Calculated properties

PET-OMat-S (machine-learned potential) gives Cu_Ag^0 in YAgCuIn (F-43m) (32-atom cell, from the pure elements) a formation enthalpy of 0.03 eV. SCAN+rVV10 predicts that v_Al^0 in HfAuAl (P-6m2) (36-atom cell, from the pure elements) (remark: doubtful: it includes the strain energy of another functional's geometry) has a formation enthalpy of 2.96 eV. BEEF-vdW predicts that Na_Zr^0 in Na2MgZrSe4 (P2/m) (32-atom cell, from the pure elements) (remark: doubtful: it includes the strain energy of another functional's geometry) has a formation enthalpy of 4.33 eV. PET-OMat-S (machine-learned potential) gives v_Zn^0 (site 2 of 2) in HfRh4NiZn2 (P4/mmm) (32-atom cell, from the pure elements) a formation enthalpy of 2.71 eV. r²SCAN+D3(BJ) gives v_Se^0 (next to 1 Sn and 2 Ta) in TaSn2S4Se2 (P1) (36-atom cell, from the pure elements) a formation enthalpy of 1.84 eV. r²SCAN+SOC gives a neutral Al interstitial in Ga2Al (P4/mmm) (54-atom cell, Ga-rich) (remark: doubtful: it includes the strain energy of another functional's geometry) a formation enthalpy of 0.43 eV. mBEEF gives Ba_Y^0 in BaYCu2Ge2 (P-3m1) (24-atom cell, from the pure elements) (remark: doubtful: it includes the strain energy of another functional's geometry) a formation enthalpy of 2.85 eV. GAM gives Sn_Fe^0 (next to 8 Fe and 3 Sn) in Fe5Sn (P-3m1) (36-atom cell, Sn-rich) (remark: doubtful: it includes the strain energy of another functional's geometry) a formation enthalpy of 2.17 eV. r²SCAN+rVV10 gives v_Zn^0 (site 5 of 7) in MgZn7O8 (Cm) (32-atom cell, from the pure elements) a formation enthalpy of 6.19 eV. DFT-LDA predicts that v_Ta^0 in Ca2TaPt3Si4 (P-4m2) (40-atom cell, from the pure elements) (remark: doubtful: it includes the strain energy of another functional's geometry) has a formation enthalpy of 1.80 eV. r²SCAN+SOC predicts that v_Se^0 (site 3 of 4) in Mg2PbSnSe4 (Pmm2) (32-atom cell, from the pure elements) (remark: doubtful: it includes the strain energy of another functional's geometry) has a formation enthalpy of 2.46 eV. r2SCAN meta-GGA gives v_Ba^0 in BaTiO3 (Amm2) (30-atom cell, from the pure elements) a formation enthalpy of 9.96 eV. HSE06 hybrid DFT gives a neutral Au vacancy in Ba3SrAu4 (Im-3m) (32-atom cell, from the pure elements) (remark: doubtful: it includes the strain energy of another functional's geometry) a formation enthalpy of 1.15 eV. r2SCAN meta-GGA gives a neutral La vacancy (13-fold site) in La3ZnO (Imma) (30-atom cell, from the pure elements) (remark: doubtful: a label or description may not fit the structure that was computed) a formation enthalpy of 1.16 eV. HSE06 hybrid DFT predicts that a neutral Na vacancy (site 1 of 2) in Na2CdGeSe4 (I-4) (32-atom cell, from the pure elements) (remark: doubtful: it includes the strain energy of another functional's geometry) has a formation enthalpy of 3.32 eV. r2SCAN meta-GGA predicts that v_Se^0 (site 2 of 5) in Cd3Zn3SSe5 (P1) (24-atom cell, from the pure elements) has a formation enthalpy of 3.16 eV. HSE06 hybrid DFT predicts that v_Te^0 in a sheet of WSTe (48-atom cell, from the pure elements) has a formation enthalpy of 1.69 eV. HSE06 hybrid DFT predicts that v_Ni^0 (next to 6 Ni and 6 Pt) in Pt7Ni5 (P2/m) (24-atom cell, Pt-rich) (remark: doubtful: it includes the strain energy of another functional's geometry) has a formation enthalpy of 1.15 eV. DFT-LDA predicts that v_I^0 (next to 2 Zn) in CdZnI4 (P-4m2) (24-atom cell, from the pure elements) (remark: doubtful: it includes the strain energy of another functional's geometry) has a formation enthalpy of 2.98 eV. SCAN+rVV10 predicts that v_Sb^0 (next to 4 Ga) in Ga4AlAs2Sb3 (Cm) (30-atom cell, from the pure elements) (remark: doubtful: it includes the strain energy of another functional's geometry) has a formation enthalpy of 3.14 eV. TM predicts that a neutral Co-on-Pt antisite in Nb2CoPt (P4/mmm) (32-atom cell, from the pure elements) (remark: doubtful: it includes the strain energy of another functional's geometry) has a formation enthalpy of 1.29 eV. PBEsol+D3(BJ) predicts that v_In^0 (site 2 of 4) in In2GaAlP4 (Pm) (32-atom cell, from the pure elements) (remark: doubtful: it includes the strain energy of another functional's geometry) has a formation enthalpy of 4.25 eV. DFT (PBEsol) predicts that Y_Pd^0 (11-fold site) in LaYPd4Al2 (P-6m2) (32-atom cell, from the pure elements) has a formation enthalpy of 2.48 eV. DFT (PBEsol) predicts that Ir_V^0 in Y2VIr3 (R-3m) (24-atom cell, from the pure elements) has a formation enthalpy of 0.55 eV. r²SCAN+rVV10 predicts that a neutral Al-on-Ta antisite in Ta2Zn3Al3 (Pmmm) (32-atom cell, from the pure elements) (remark: doubtful: it includes the strain energy of another functional's geometry) has a formation enthalpy of 1.60 eV. PET-OMat-S (machine-learned potential) predicts that v_Sc^0 (next to 2 Sc, 2 Si and 10 Zn) in Sc2Zn3Si (Fmmm) (36-atom cell, from the pure elements) has a formation enthalpy of 2.39 eV. DFT (PBEsol) gives a neutral Pd interstitial in CaYPd5Si2 (P4/mmm) (36-atom cell, from the pure elements) a formation enthalpy of 1.74 eV. r²SCAN+D3(BJ) gives At_i^0 in AlSeAt (C2/m) (36-atom cell, from the pure elements) (remark: doubtful: it includes the strain energy of another functional's geometry) a formation enthalpy of 1.31 eV. rVV10 predicts that v_Al^0 (site 3 of 3) in FeIr4Al3 (P4/mmm) (32-atom cell, from the pure elements) (remark: doubtful: it includes the strain energy of another functional's geometry) has a formation enthalpy of 1.63 eV. HSE06 hybrid DFT gives K_i^0 in K2P3 (Fddd) (40-atom cell, P-rich) (remark: doubtful: it includes the strain energy of another functional's geometry) a formation enthalpy of 2.59 eV. rMS-RPBEl gives a neutral Al-on-Y antisite in Y2NiAl8 (P4/mmm) (33-atom cell, from the pure elements) (remark: doubtful: it includes the strain energy of another functional's geometry) a formation enthalpy of 2.42 eV. DFT-LDA predicts that a neutral In vacancy (next to 6 In and 6 Mg) in Mg2In3 (R-3m) (35-atom cell, In-rich) (remark: doubtful: it includes the strain energy of another functional's geometry) has a formation enthalpy of 0.94 eV.